Computed values

removal of one chlorine atom from an isolated NbCl₅(C₂H₄) molecule to leave NbCl₄(C₂H₄) by r²SCAN-D4//ωB97X-D3(BJ) (remark: not checked against measurements) -> bond strength (BDE, 0 K) 3.02 eV
HfZrO4 in Pc, Al on Zr's site next to W on Hf's site, polar orthorhombic phase, Hf and Zr in alternate (001) planes, charge +1 by DFT (r2SCAN) (remark: such values missed their lab check) -> initial-state O 1s core-level binding energy shift relative to the pristine crystal for an atom 1.3 Å from the defect center 0.69 eV, initial-state O 1s core-level binding energy shift relative to the pristine crystal for an atom 1.7 Å from the defect center -0.16 eV, initial-state O 1s core-level binding energy shift relative to the pristine crystal for an atom 2.2 Å from the defect center 0.84 eV, initial-state O 1s core-level binding energy shift relative to pristine bulk for an atom 2.5 Å from the defect center (3rd highest value among 3 inequivalent site types at that distance) -0.31 eV, oxygen 1s initial-state chemical shift in binding energy, referenced to the perfect lattice, for the atom with the 2nd highest value among 3 distinct kinds lying 2.5 Å from the centre of the defect -0.15 eV, oxygen 1s initial-state core-level shift (CLS) in binding energy with respect to the pristine crystal, for the one atom with the highest value among 3 inequivalent types 2.5 Å from the center of the defect 1.41 eV
half-monolayer (2×1) phase of O in triply coordinated sites on Mo(110), N atom (in C8H21N2Si; bonded to H, C and Si; donating an H bond to O) of reacted SiH2(NHtBu)2 (split into C8H21N2Si (on O) and H (on Mo)), coverage 0.55 per nm² by PBEsol ΔSCF on r²SCAN+rVV10 geometries (remark: its lab check passed, but had no case like this; other products may be lower) -> N 1s core-level binding energy (CLBE, Fermi-level reference, aligned to one measured peak) 398.64 eV
amorphous GeO₂ network, one triplet O2 molecule, at one cell's bottleneck, in a ring of 7 Ge and 7 O atoms, centred 2.33 Å from the nearest atom of the undisturbed glass, closest contact O to O 2.65 Å by r²SCAN+rVV10 (remark: not checked against measurements; a learned potential made the glass; the search can miss sites where the gas takes an electron or reacts) -> permeation energy barrier ΔE_perm (top of the easiest pathway through the glass, with the free gas as zero) 0.21 eV, energy barrier for diffusion along the easiest path through the glass (highest point minus lowest-energy site) 0.49 eV, ZPE correction to the activation energy of permeation 0.04 eV
amorphous In-Zn oxide (In:Zn = 5:1), O atom (bonded to 3 In and 1 Zn; 3.76 Å from the defect) at an O vacancy holding two H (charge 0; as two H on metals; the missing O was bonded to 3 In; nearest metals In at 1.8 Å, In at 2.3 Å, In at 2.4 Å, In at 3.1 Å and In at 3.3 Å) by DFT (r2SCAN) (remark: such values missed their lab check; a learned potential made the glass) -> ¹⁷O quadrupolar coupling constant C_Q -3.98 MHz, EFG asymmetry parameter η 0.26
the gas-phase dissociative ionization e⁻ + Sc(OH)(OiPr)2 → Sc(OH)(OiPr)⁺ + OiPr + 2 e⁻ by ωB97M-V//ωB97X-D3(BJ) (remark: not checked against measurements) -> E_th (thermochemical, 0 K) 10.66 eV
amorphous ternary oxide containing gallium and zinc in a mole ratio of 5 to 1, O atom (of a hydroxyl; neighbours Ga at 1.91 Å (which has 4 O), Ga at 1.94 Å (5 O); H at 0.970 Å; 0.97 Å from the defect) at interstitial H (charge +1; as a hydroxyl; nearest metals Ga at 2.4 Å, Ga at 2.5 Å, Ga at 2.9 Å, Ga at 3.0 Å and Ga at 3.0 Å) by LAK on r²SCAN geometries (remark: such values missed their lab check; a learned potential made the glass) -> ¹⁷O quadrupolar coupling constant C_Q 7.97 MHz, EFG asymmetry parameter η 0.73
CH₃CHCHC(CH₃)O* → CH₃CCHC(CH₃)O* + H* on Al/Cu-terminated θ-CuAl₂(101) by harmonic transition-state theory on RPBE//rev-vdW-DF2 (remark: the surface itself rearranges) -> log10 of the reverse rate constant in s⁻¹ at 300 °C, per site at unit coverages 11.4
bare monoclinic HfO2(-111), surface Hf atom (bonded to 6 O, and to Cl of the adsorbate; 1.3 Å below the adsorbate-free surface's top heavy atom; one of 3 alike) beside reacted SiMe2Cl2 (split into C2H6ClSi (on Hf and O) and Cl (on Hf)), coverage 0.76 per nm² by r²SCAN on r²SCAN+rVV10 geometries (remark: other products may be lower) -> Q_Bader of Hf (ground state) 2.62 e, final-state partial charge on Hf from Bader analysis, including the charge of the core hole 2.74 e, highest minus lowest initial-state Hf 4f7/2 core-level shift (CLS) among like atoms 0.43 eV
C-type Y₂O₃, (Ge_Y + Oᵢ) complex, charge +2, spin 1/2, on the Y site with 6 O at a mean 2.28 Å, about C1 symmetry, nucleus: Y with 6 O at 2.21 to 2.41 Å, 2.33 Å from the atom with the most spin by hybrid DFT (HSE06) (remark: the isotropic part lacks core polarization) -> A_iso(⁸⁹Y) 5.36 MHz, Y-89 axial HFCC b (A∥ = a_iso + 2b) 0.18 MHz
Ti at the coincidence interface of Rh(111) with N-terminated WC-type TaN(0001), one solute atom per 1.00 nm², matched at 16:13 surface cells, rotated by 13.9°, TaN strained by 1.5% and 1.5% by DFT (r2SCAN) (remark: not checked against measurements; an idealized interface, with no sites tried inside the TaN; the host has moments that may be an artifact; the fracture surfaces are metastable) -> free-surface segregation energy of a solute from a substitutional site in bulk Rh to the TaN fracture surface (negative if bound) -1.43 eV
TaN in No. 187, (101̄0) cleavage through a layer of substitutional V on Ta sites, WC-type structure, 2.95 V per nm² or 1 per 4 primitive cells of the plane, neutral cell, cut between atomic planes 1.70 Å apart, with N outermost on one side and Ta on the other by RPBE on rescaled r²SCAN geometries (remark: not checked against measurements; may be of another magnetic state; the clean faces are a reconstruction, which may need heat to form) -> change in relaxed ideal work of fracture per V atom (energy at the new surface minus that in the bulk, negative if embrittling) 0.28 eV, relative shift of the relaxed separation work from the pure-crystal value 4.5 %, relaxed work of separation W_sep (both surfaces combined) 3.05 J m⁻²
Si, (Sb_Si + Nᵢ) complex, in its lowest form at each charge by hybrid DFT (HSE06) -> charge-state +2 relaxation volume, Fermi level pinned to the valence band edge 18.6 Å³, relaxation volume in charge state +2 with the Fermi level at the conduction band minimum 12.9 Å³, min. slope of formation energy vs. (001) biaxial tensile strain across orientational variants of the defect, q = +2, E_F = VBM -225 meV/%, maximum dE_f/dε over defect orientations for biaxial tensile strain in the (001) plane, q = +2, E_F at the VBM 21 meV/%, strain sensitivity of the defect formation energy under [110] uniaxial tensile stress, signed minimum over orientations (q = +2, Fermi level at VBM) -114 meV/%, maximum strain derivative of the defect formation energy over orientations, uniaxial tension along [110], charge state +2, Fermi level at the VBM 80 meV/%
hydroxylated α-cristobalite SiO₂(101) (single silanols, 4.9 OH/nm²), band of the Hf-O stretch of OH bonded to Hf (mixed with the bend of OH bonded to Hf; the 2nd highest in wavenumber of 3 such; one mode per cell) at the reacting site before the step Hf-O-H* + TiCl4 → Hf-O-TiCl3* + HCl (earlier: HfCl4 binds at O-H and loses Cl as HCl, then H2O replaces the grafted group's Cl with OH, releasing HCl (three times)), 1.6 nm² cell by r²SCAN+rVV10 (remark: not checked against measurements; less sure, as it couples to atoms that were held) -> infrared intensity per cell for polarization perpendicular to the surface 0.7 km/mol
amorphous In-Ga oxide (In:Ga = 1:1), O atom (bonded to 3 In and 1 Ga at 1.89 to 2.49 Å), defect-free, quenched sample 7 by LAK on r²SCAN geometries (remark: such values missed their lab check; a learned potential made the glass) -> ¹⁷O quadrupolar coupling constant C_Q -2.22 MHz
ZrSSe (Se-Zr-S upward) on HfSe₂, AbC BaC stacked heterobilayer, sites lettered from the bottom, anions in capitals, strained to a common lattice by rev-vdW-DF2 with spin-orbit coupling (remark: not checked against measurements) -> vacuum-aligned VBM at Γ (upper-side vacuum) -5.528 eV, contribution of layer 1 from the bottom to the valence band maximum 98 %, contribution of layer 2 from the bottom to the valence band maximum 2 %, E_CBM at M w.r.t. the vacuum above the top surface -5.333 eV, layer 1 contribution to the CBM (layers counted from the bottom) 1 %, layer 2 contribution to the CBM (layers counted from the bottom) 99 %
amorphous In-Ga oxide (In:Ga = 1:2), In atom (bonded to 6 O; to 5 O without the defect; 3.02 Å from the defect) at an O vacancy with two H 3.5 and 4.1 Å away (charge 0; as two H on metals; the missing O was bonded to 1 In and 2 Ga; the metals nearest to the vacant site are Ga at 2.0 Å, In at 2.0 Å, Ga at 2.3 Å, In at 3.0 Å and In at 3.5 Å) by HSE06 on r²SCAN geometries (remark: such values missed their lab check, which had only other elements; a learned potential made the glass) -> ¹¹⁵In quadrupolar coupling constant C_Q -179 MHz
AlH(N(CH3)3) adsorbed on Al/Cu-terminated η2-CuAl(001) (axes b < c < a) by RPBE//rev-vdW-DF2 (remark: the same calculation in rev-vdW-DF2 missed its lab check) -> reaction energy to form it from solid aluminum and gaseous CH₄, NH₃ and H₂ 2.66 eV
amorphous mixed oxide of indium, gallium and zinc in the atomic proportions 2:1:3, O atom (neighbours Zn at 1.90 Å (which has 4 O), Zn at 1.92 Å (4 O), Zn at 1.99 Å (4 O), In at 2.19 Å (5 O)), defect-free, quenched sample 7, 1 eV broadening, energy scale calibrated to ZnO's measured peak by r²SCAN with a full core hole (remark: such values missed their lab check; a learned potential made the glass) -> oxygen K-edge photoabsorption onset (defined by σ reaching 0.25 Mb) 532.46 eV, O K-edge XAS centroid (528–548 eV) 538.77 eV, position of the only O K-edge absorption peak 534.9 eV
amorphous ternary oxide containing gallium and zinc in a mole ratio of 1 to 1, Ga atom (neighbours O at 1.86, 1.89, 2.02 and 2.21 Å; H at 1.59 Å; nearest metal Ga at 2.84 Å; 1.59 Å from the defect) at an O vacancy holding two H (charge 0; as two H on metals; the missing O was bonded to 2 Ga and 1 Zn; nearest metals Ga at 1.8 Å, Ga at 2.1 Å, Zn at 2.1 Å, Ga at 3.5 Å and Zn at 3.7 Å) by HSE06 ΔSCF on r²SCAN geometries (remark: not checked against measurements; a learned potential made the glass) -> ΔBE(Ga 2p) relative to the Ga mean in the defect-free film 0.29 eV
PtAl₂ in No. 225, Fe impurity, rich limits set by the pure elements or spontaneous vacancies, ignoring other compounds by RPBE on r²SCAN geometries (remark: the same calculation in r2SCAN missed its lab check) -> equilibrium activation energy for diffusion by the Al vacancy mechanism, relative to its most stable site (Pt-rich limit) 1.67 eV, equilibrium activation energy Q for diffusion via Al vacancies in the Al-rich limit, measured from its lowest-energy site 4.63 eV
beta-Si₃N₄, (C_Si + Hf_Si) complex, net spin 0 μB at charge 0 and 1 μB at charge -1 by HISS + one-dimensional multiphonon theory with HSE06 coupling (remark: depends on where the coupling is taken; such values missed their lab check badly, and real capture can be far faster) -> electron capture cross-section σ_n at 300 K via direct multiphonon emission, defect charge q = 0 before capture 3.1e-23 cm²
bare Co(0001) slab, Cl atom (in ClGa; bonded to Ga) of reacted GaCl3 (split into ClGa (on Co) and 2 × Cl (on Co)), coverage 1.19 per nm² by r²SCAN on r²SCAN+rVV10 geometries (remark: other products may be lower) -> Q_Bader of Cl (ground state) -0.54 e
amorphous mixed oxide of indium, gallium and zinc in the atomic proportions 5:1:3, O atom (bonded to 2 In and 1 Zn at 1.84 to 2.12 Å), defect-free, quenched sample 6 by r²SCAN with semicore states (remark: such values missed their lab check; a learned potential made the glass) -> ¹⁷O quadrupolar coupling constant C_Q 5.05 MHz
cubic diamond (C), (Al_C + Cᵢ) complex, charge 0, spin 1/2, about C1 symmetry, nucleus: Al with 5 C at 1.79 to 2.24 Å, part of the defect, 4.11 Å from the atom with the most spin by DD-PBE0 on HSE06 geometries (remark: the isotropic part lacks core polarization) -> isotropic hyperfine parameter a for ²⁷Al 1.45 MHz, b(²⁷Al) = (A_∥ − A_iso)/2 1.23 MHz
near-interface V_N in a pseudomorphic Al₀.₅Ga₀.₅N/GaN(0001) heterostructure, 0.9 Å into the GaN from interface 2, the N face, (000-1), of GaN against Al0.5Ga0.5N, at a site bonded to 1 Al + 3 Ga by TASK (remark: one site in one model; shallow levels aren't counted) -> lowest-energy charge state with the Fermi level at the GaN valence band edge 3 e, q (E_F at GaN CBM) -1 e
diffusion of the Rh vacancy along the Σ5 (310)[001] symmetric tilt grain boundary in CsCl-type RhAl by DFT (PBEsol) (remark: not checked against measurements) -> segregation energy relative to the same defect in bulk RhAl (negative = favourable) -0.16 eV
wz-ZnO:Na,B with 4.17% Na and 4.17% B as percentages of all cation sites, stress-free, one quasi-random Zn44Na2B2O48 cell, uniform polarization reversal through the layered hexagonal structure by DFT-LDA (remark: the same calculation in r2SCAN+rVV10 missed its lab check; real films switch at far lower fields) -> homogeneous-switching coercive field from the path's steepest slope, forward 24.2 MV/cm, backward intrinsic coercive field (maximum-slope estimate from the switching path) 24.1 MV/cm
β-Ga₂O₃ (space group C2/m) doped with 6.3×10²⁰ cm⁻³ La substituting for 1.67% of the Ga, periodic array of neutral dopants, site beside 6 O, at the undoped r2SCAN lattice, no spin-orbit coupling by LAK on r²SCAN geometries (remark: not checked against measurements) -> conduction-band velocity normalised to the undoped value, after correction for supercell folding, at the energy to which one electron per dopant would fill the band 0.99, Bloch character of the unfolded conduction band at the filling level for one electron per dopant atom 96 %, La-projected weight of the conduction band at the E_F expected for one electron per dopant 0.2 %, CB weight on replaced host atom (undoped, at E_F for n = N_dopant) 0.9 %
amorphous ternary oxide containing indium and gallium in a mole ratio of 3 to 1, O atom (neighbours Ga at 1.86 Å (which has 5 O), In at 2.02 Å (4 O), In at 2.20 Å (6 O)), defect-free, quenched sample 7, 1 eV broadening, energy scale calibrated to ZnO's measured peak by LAK with a full core hole on r²SCAN geometries (remark: not checked against measurements; a learned potential made the glass) -> O K-edge XAS peak cross-section (1st of 4 peaks) 0.72 Mb, O K-edge XANES peak height (absolute cross section, 2nd of 4 peaks) 0.71 Mb, σ_peak (O K-edge XAS, peak 3 of 4) 0.66 Mb, oxygen K-edge X-ray absorption cross section at peak 4 of 4 0.78 Mb
Σ3 (11-1)/(-1-15)[1-10] asymmetric tilt grain boundary in fcc Cu, pulled along its normal at 0 K with the lateral lattice held, 39-site bicrystal 2.5 Å across at its narrowest with boundaries 14 Å apart by DFT (r2SCAN) (remark: not checked against measurements) -> change in the ideal tensile strength from the weaker perfect grain's (that being pulled the same way in its smallest cell) -29.5 %
orthorhombic (Pca2_1) Hf₀.₅Zr₀.₅O₂(001) ferroelectric capacitor with O-terminated RuO₂(100) electrodes at zero bias, 8 cation planes thick, ordered alloy, rutile RuO2 strained to fit the film, abrupt single-domain model, polarization counted from cubic fluorite, with 1 O added for each outermost cation at its top interface, at the top electrode by PBEsol on r²SCAN+rVV10 geometries (remark: the same calculation in r2SCAN+rVV10 missed its lab check; carriers spilled into the film in r2SCAN+rVV10, so barriers and fields reflect a pinned band edge, not the interface; sensitive to spin; includes any change in the interface's bonding) -> switching-induced shift of the electron injection barrier (P away from minus toward the electrode) -1.17 eV